First-principles data

* *SiH₄ → *SiH₃ + *H over Cu(111): harmonic transition-state theory on optB88-vdW//rev-vdW-DF2 (remark: the same calculation in rev-vdW-DF2 missed its lab check on barriers) log10 k_fwd (s⁻¹) at 200 °C 13.0, log10 k_fwd (s⁻¹) at 300 °C 13.0, log10 k_fwd (s⁻¹) at 400 °C 13.1, log10 of the reverse rate constant in s⁻¹ at 300 °C, per site at unit coverages 8.8, log10 of the reaction probability per gas-surface collision at 300 °C -0.9
* Zn–Cl bond cleavage in adsorbed ZnCl on Mo(110), leaving Zn* and Cl*: harmonic transition-state theory on r²SCAN+rVV10//rev-vdW-DF2 (remark: the same calculation in rev-vdW-DF2 missed its lab check on barriers) log10 k_fwd (s⁻¹) at 200 °C 11.3, log10 k_fwd (s⁻¹) at 300 °C 11.5, log10 k_fwd (s⁻¹) at 400 °C 11.7, log10 of the reverse rate constant in s⁻¹ at 300 °C, per site at unit coverages 6.4
* the reaction HCN* → CH* + N* on Ru(10-15): harmonic transition-state theory on r²SCAN+rVV10//rev-vdW-DF2 (remark: the same calculation in rev-vdW-DF2 missed its lab check on barriers) log10 k_fwd (s⁻¹) at 200 °C 3.9, log10 k_fwd (s⁻¹) at 300 °C 5.5, log10 k_fwd (s⁻¹) at 400 °C 6.6, log10 of the reverse rate constant in s⁻¹ at 300 °C, per site at unit coverages 0.5, log10 of the reaction probability per gas-surface collision at 300 °C 0.0
* surface reaction TiF₄* + SiI₃* ⟶ TiF₃* + SiFI₃* on the Si-terminated C54-TiSi₂(111) slab: harmonic transition-state theory on r²SCAN+rVV10//rev-vdW-DF2 (remark: the same calculation in rev-vdW-DF2 missed its lab check on barriers; DFT didn't follow the whole path; further bonds break past the saddle) log10(kf/s⁻¹) at 200 °C, per site at unit coverages 3.0, log10(kf/s⁻¹) at 300 °C, per site at unit coverages 4.5, log10(kf/s⁻¹) at 400 °C, per site at unit coverages 5.5, log10 of the reverse rate constant in s⁻¹ at 300 °C, per site at unit coverages 8.8
* *CCHCHCHC → *CCHCCHC + *H over Co(0001): harmonic transition-state theory on rev-vdW-DF2 (remark: this method missed its lab check on barriers) log10 k_fwd (s⁻¹) at 200 °C 3.9, log10 k_fwd (s⁻¹) at 300 °C 5.4, log10 k_fwd (s⁻¹) at 400 °C 6.5, log10 of the reverse rate constant in s⁻¹ at 300 °C, per site at unit coverages 8.9
* conversion of adsorbed Rh(acac)2 and adsorbed O to adsorbed Rh(CH₃C(O)CHC(CH₂)O)(acac) and adsorbed OH on Rh(111), acac: acetylacetonate: harmonic transition-state theory on optB88-vdW//rev-vdW-DF2 (remark: the same calculation in rev-vdW-DF2 missed its lab check on barriers) log10(kf/s⁻¹) at 200 °C, per site at unit coverages 3.8, log10(kf/s⁻¹) at 300 °C, per site at unit coverages 5.4, log10(kf/s⁻¹) at 400 °C, per site at unit coverages 6.6, log10 of the reverse rate constant in s⁻¹ at 300 °C, per site at unit coverages 4.1
* the reaction CHCHC* → CHC* + CH* on Al-terminated γ-TiAl(110): harmonic transition-state theory on optB88-vdW//rev-vdW-DF2 (remark: the same calculation in rev-vdW-DF2 missed its lab check on barriers) log10 k_fwd (s⁻¹) at 200 °C 8.6, log10 k_fwd (s⁻¹) at 300 °C 9.4, log10 k_fwd (s⁻¹) at 400 °C 9.9, log10 of the reverse rate constant in s⁻¹ at 300 °C, per site at unit coverages 4.2
* the reaction CHCH(O)CHC* + O* → CCHCH(C)O* + OH* on Ir(111): harmonic transition-state theory on optB88-vdW//rev-vdW-DF2 (remark: the same calculation in rev-vdW-DF2 missed its lab check on barriers; a much lower path may exist) log10(kf/s⁻¹) at 200 °C, per site at unit coverages -1.9, log10(kf/s⁻¹) at 300 °C, per site at unit coverages 0.8, log10(kf/s⁻¹) at 400 °C, per site at unit coverages 2.7, log10 of the reverse rate constant in s⁻¹ at 300 °C, per site at unit coverages 3.4